First-principles data

Co2Cu5 [Immm, no. 71] was studied in MACE-MPA-0 (machine-learned potential), where its V/N equals 11.6 Å³/atom. Within PET-OMAD-S+D3(BJ) (machine-learned potential), Ga4TeSe2S [Pm, no. 6] is found to have a formation energy of -0.48 eV per atom. Within r²SCAN, HfNi2Si2(100) [I4/mmm, no. 139] (film 3.7 angstroms in thickness) is found to have a mean nearest-neighbor separation of 2.308 Å, a height difference between the highest and lowest nuclei in the film of 2.379 Å and a shortest nearest-neighbor distance of 2.216 Å. Within r²SCAN, a cobalt atom occupying a rhodium lattice site (Co_Rh) in BiRhF6 [R-3, no. 148] (on 1 of 4 sublattice sites) is found to have an a-axis length of 5.241 Å, a lattice constant c of 14.82 Å, an average distance from the dopant site to its 6 nearest neighbors of 1.939 Å and an atomic volume change ΔΩ/Ω0 of -0.482 %. BaAgBi [P-6m2] was studied in r²SCAN (remark: doubtful), where its DOS within ~0.4 eV of EF equals 0.153 states/eV per atom. Within HSE, a neutral nickel-site vacancy (V_Ni) (site 1 of 4) in Ca3LaNi8 [R3m, no. 160] (calculated in a cell of 36 atoms) is found to have a DOS within ~0.4 eV of EF of 0.462 states/eV per atom. The (110) surface of Pd5Sn [Cmme] (9.1 Å film) was studied in r²SCAN, where its specific surface energy equals 1.34 J/m². TaGeSb [P4/nmm, no. 129] was studied in HSE, where its DOS within ~0.2 eV of EF equals 0.236 states/eV per atom. Cu3AgHg2Sn2Te8 [C2, no. 5] was studied in HSE12, where its calculated band gap Eg equals 0.61 eV. SrCu3(11-20) [R-3m, no. 166] (film 4.2 angstroms in thickness) was studied in rev-vdW-DF2, where its electron work function equals 3.77 eV. La2NiAl4Ge2(100) [I4/mmm, no. 139] (film 4.2 angstroms in thickness) was studied in r²SCAN, where its DOS within ~0.2 eV of EF equals 0.560 states/eV per atom. Within HSE, a neutral germanium-site vacancy (V_Ge) (next to 3 Ni and 6 Ti) in TiNiGe [P31m, no. 157] (27-atom cell, chemical potentials of the pure elements) (remark: doubtful: it includes the strain energy of another functional's geometry) is found to have a formation enthalpy of 3.78 eV. A nickel atom occupying a ruthenium lattice site (Ni_Ru) in BaLaRu2Ge2 [P4mm, no. 99] (on 1 of 8 sublattice sites) was studied in HSE, where its ΔE_sub equals 0.49 eV. BaIr2PdGa4 [R-3m] was studied in GGA-PBEsol, where its DOS within ~0.2 eV of EF equals 0.347 states/eV per atom, its GH equals 47.56 GPa, its Hill Young's modulus EH equals 122.4 GPa, its stiffness matrix element C11 equals 202.7 GPa, its stiffness matrix element C12 equals 85.79 GPa and its stiffness matrix element C13 equals 53.11 GPa. Within HSE, HfTiMoCo [F-43m, no. 216] is found to have a DOS within ~0.4 eV of EF of 0.474 states/eV per atom. Within r²SCAN, Sc2IrAg(110) [Fm-3m, no. 225] (film 9.3 angstroms in thickness) is found to have a DOS within ~0.2 eV of EF of 0.645 states/eV per atom. Within PET-OMat-S (machine-learned potential), Mn3Ge2 [R-3m, no. 166] is found to have a V/N of 13.8 Å³/atom. Ba3CaAg4Se2Te2F4 [I4mm, no. 107] was studied in optB88-vdW (remark: doubtful: it includes the strain energy of another functional's geometry), where its formation energy equals -2.21 eV per atom. Within SevenNet-0 (machine-learned potential), an oxygen atom occupying a nitrogen lattice site (O_N) in Ti4InBiN2 [P-6m2, no. 187] (on 1 of 8 sublattice sites) is found to have a ΔE_sub of -0.66 eV. VCr7C4O4 [Cm, no. 8] was studied in GGA-PBEsol (remark: doubtful: the cells may be in different spin or electronic states, so their differences needn't come from the stated change), where its total magnetic moment per atom equals 0.07 μ_B/atom. The (010) surface of HfTa2MoC4 [C2/m] (7.9 Å film) was studied in r²SCAN, where its electron work function equals 3.81 eV. A cobalt atom occupying a platinum lattice site (Co_Pt) in CaPtGa6 [P4/mmm, no. 123] (on 1 of 4 sublattice sites) was studied in GGA-PBEsol, where its DOS within ~0.4 eV of EF equals 0.306 states/eV per atom. Al2Nb2C3 [C2/m, no. 12] was studied in PET-OMAD-S (machine-learned potential), where its bulk elastic modulus equals 178 GPa. Within DFT-LDA, the (100) surface of TlHF2 [I4/mcm] (8.8 Å film) is found to have an electron affinity of 3.67 eV. Within PBEsol+D3(BJ), Mg3Zn3Se4O2 [R32, no. 155] is found to have a V/N of 18.8 Å³/atom. Within r²SCAN, the (110) surface of TiW4 [I4/m] (10.0 Å film) is found to have a mean nearest-neighbor separation of 2.625 Å, a height difference between the highest and lowest nuclei in the film of 8.668 Å and a shortest nearest-neighbor distance of 2.530 Å. Within r²SCAN, Sc3SiC [Pm-3m] is found to have an a-axis length of 4.418 Å. A phosphorus atom occupying a silicon lattice site (P_Si) (next to 4 C) in GeSi5C5Sn [P2, no. 3] (on 1 of 10 sublattice sites) was studied in r²SCAN, where its calculated occupied-unoccupied gap equals 0.000 eV. Within HSE, WRh3(10-11) [P63/mmc, no. 194] (film 12.7 angstroms in thickness) is found to have an electron work function of 4.63 eV. Within HSE, RuPtO4(010) [P21/c, no. 14] (film 9.0 angstroms in thickness) (remark: doubtful: it includes the strain energy of another functional's geometry) is found to have a specific surface energy of 2.07 J/m². A neutral W vacancy in ZrTa2WC4 [I-4m2] (32-atom cell) was studied in optPBE-vdW, where its DOS within ~0.4 eV of EF equals 0.318 states/eV per atom. A thin film exposing the (110) face of AgCu3 (thickness ≈ 8 Å, indexed as {100} in the underlying cubic cell) was studied in HSE (remark: doubtful), where its DOS within ~0.2 eV of EF equals 0.288 states/eV per atom.